Hf3Se5Te (R3) by MACE-MPA-0 (machine-learned potential) (remark: doubtful: it includes the strain energy of another functional's geometry) -> ΔH_f -1.25 eV/atom